First-principles data

free-standing Hf₀.₅Zr₀.₅O₂ slab (parent phase: monoclinic P21/c, orientation: (110), cation layers: 8), Hf and Zr in alternate planes, with 1 HCl taken up on each face per 38 Å² cell / r2SCAN+rVV10 (remark: not checked against measurements; sensitive to the arrangement of H) / mean cation Bader charge in cation layer 7 (counted from the face with the higher vacuum level): 2.67 e / mean cation Bader charge in cation layer 8 (counted from the face with the higher vacuum level): 2.61 e